Calculated properties

[CCSD(T)//ωB97X-D3(BJ)] gas-phase electron-impact dissociative ionization e + SnHF → SnF⁺ + H + 2e (remark: not checked against measurements): thermochemical threshold E_th(0 K) = 9.80 eV
[PBE0-D3(BJ)//ωB97X-D3(BJ)] the gas-phase dissociative electron attachment e⁻ + SiMe2(OMe) → SiMe(OMe)⁻ + CH3 (remark: not checked against measurements): thermochemical threshold E_th(0 K) = 2.11 eV
[PBE0-D3(BJ)//ωB97X-D3(BJ)] appearance of Br⁺ from gas-phase BrF under electron impact (co-products: F + 2 e⁻) (remark: not checked against measurements): thermochemical threshold E_th(0 K) = 14.21 eV
[B2GP-PLYP-D3(BJ)//ωB97X-D3(BJ)] gas-phase dissociative electron attachment e⁻ + CoMe(CO)2 → Co(CO)2⁻ + CH3 (remark: not checked against measurements; a ground state's spin is unsure): thermochemical threshold E_th(0 K) = 1.39 eV
[ωB97M-V//ωB97X-D3(BJ)] the gas-phase dissociative electron attachment e⁻ + AlMe2(PH3) → AlMe(PH3)⁻ + CH3 (remark: not checked against measurements): thermochemical threshold E_th(0 K) = 2.10 eV
[PBE0-D3(BJ)//ωB97X-D3(BJ)] electron-induced dipolar dissociation of gaseous CHF2Br into F⁻ and CHFBr⁺ (remark: not checked against measurements): thermochemical threshold E_th(0 K) = 10.06 eV
[B2GP-PLYP-D3(BJ)//ωB97X-D3(BJ)] dissociative attachment of a free electron to B(O)H (gas phase, products BH⁻ and O) (remark: not checked against measurements): thermochemical threshold E_th(0 K) = 9.49 eV
[B2GP-PLYP-D3(BJ)//ωB97X-D3(BJ)] gas-phase reaction e + AlCl(NH2)2 → NH2⁺ + AlCl(NH2) + 2e (remark: not checked against measurements): thermochemical threshold E_th(0 K) = 15.62 eV
[ωB97M-V//ωB97X-D3(BJ)] gas-phase dissociative ionization e⁻ + PdCp(OH) → Pd(OH)⁺ + Cp + 2 e⁻ (remark: not checked against measurements; a ground state's spin is unsure): thermochemical threshold E_th(0 K) = 11.00 eV
[ωB97M-V//ωB97X-D3(BJ)] the gas-phase dissociative ionization e⁻ + Hf(OMe)4(CO) → Hf(OMe)4 + CO⁺ + 2 e⁻ (remark: not checked against measurements): thermochemical threshold E_th(0 K) = 14.31 eV
[ωB97M-V//ωB97X-D3(BJ)] dissociative electron capture by gaseous InFI2 to give InFI + I⁻ (remark: not checked against measurements): thermochemical threshold E_th(0 K) = -0.43 eV
[CCSD(T)//ωB97X-D3(BJ)] gas-phase ion-pair formation e⁻ + AlCpH → AlH⁺ + Cp⁻ + e⁻ (remark: not checked against measurements): thermochemical threshold E_th(0 K) = 8.56 eV
[PBE0-D3(BJ)//ωB97X-D3(BJ)] gas-phase dissociative ionization e⁻ + AlMe(OH2) → Al(OH2)⁺ + CH3 + 2 e⁻ (remark: not checked against measurements): thermochemical threshold E_th(0 K) = 8.07 eV
[r2SCAN-D4//ωB97X-D3(BJ)] gas-phase dissociative ionization e⁻ + PtCp(OH) → PtCp⁺ + OH + 2 e⁻ (remark: not checked against measurements; a ground state's spin is unsure): thermochemical threshold E_th(0 K) = 11.06 eV
[ωB97M-V//ωB97X-D3(BJ)] gas-phase ion-pair formation e⁻ + IrCp(PF3) → Ir(PF3)⁺ + Cp⁻ + e⁻ (remark: not checked against measurements; a ground state's spin is unsure): thermochemical threshold E_th(0 K) = 9.66 eV
[CCSD(T)//ωB97X-D3(BJ)] gas-phase dissociative attachment (e + CH2=CHCN → H + CH2CCN⁻), parent molecule: acrylonitrile (remark: not checked against measurements): thermochemical threshold E_th(0 K) = 2.54 eV